crystal & space group & case & functional & remark & ΔEf [eV] \\
\hline
CaLa2Te3 & P-3m1, no. 164 & La(i)⁰ center, 24-atom cell, from the pure elements & HSE06 & doubtful: it includes the strain energy of another functional's geometry & 3.10 \\
SrB2PbO6 & R-3, no. 148 & V(Sr)⁰ center, 40-atom cell, from the pure elements & vdW-DF-cx & doubtful: it includes the strain energy of another functional's geometry & 10.90 \\